First-principles data

first-order quasi-harmonic phonons in HSE06 (with r2SCAN's k-mesh correction) predicts that Zn4P6N12S (space group I-43m) has a HSE06 equilibrium volume at 300 K with phonon contributions of 12.03 Å^3/atom and a fraction of the positive contribution to thermal expansion canceled by modes with negative Grüneisen parameters at 300 K (HSE06) of 0.00 %.